Simulation summary

Y₄ZnN₃ [P6₃/mmc], point defect V_N⁰ (site 1 of 2), simulation box of 48 atoms | r²SCAN | average outward displacement of the defect's nearest neighbors 0.127 angstrom | maximum host-atom displacement 0.328 angstrom
V₁₁Ir [Immm] | SevenNet-0 (machine-learned potential) | bulk modulus B 211 GPa